First-principles data

At the GGA-PBEsol level, tetragonal Mo₂CuRh (space group #139) (remark: doubtful) shows a room-temperature resistivity of 51.2 μΩ cm.
At the r²SCAN level, LaPd2Ag3 (space group P6/mmm) shows a room-temperature resistivity of 14.1 μΩ cm.
According to GGA-PBEsol, tetragonal Mg₄CuSi (space group #97) has a room-temperature resistivity of 11.7 μΩ cm.
At the r²SCAN level, cubic Ti₂RuRh (space group #225) shows a room-temperature resistivity of 35.7 μΩ cm.
At the GGA-PBEsol level, TiAg5 (space group P4/mmm) shows a room-temperature resistivity of 18.5 μΩ cm.
According to r²SCAN, hcp Ag has a room-temperature resistivity of 2.0 μΩ cm. Experiment gives Ag (Fm-3m) a resistivity of 1.59 μΩ cm (DC).
According to r²SCAN, tetragonal Hf₄GaP (space group #97) has a room-temperature resistivity of 30.6 μΩ cm.
According to GGA-PBEsol, NbZr3C4 (space group Pmmm) has a room-temperature resistivity of 20.2 μΩ cm.
At the r²SCAN level, hexagonal Ba₂NiAuAs₂ (space group #187) shows a room-temperature resistivity of 30.4 μΩ cm.
At the r²SCAN level, TaNb2Ge6 (space group C222) shows a room-temperature resistivity of 54.2 μΩ cm.
According to GGA-PBEsol, tetragonal IrNi (space group #123) has a room-temperature resistivity of 7.7 μΩ cm.
At the r²SCAN level, tetragonal TaNb₂Mo₃ (space group #123) shows a room-temperature resistivity of 4.9 μΩ cm.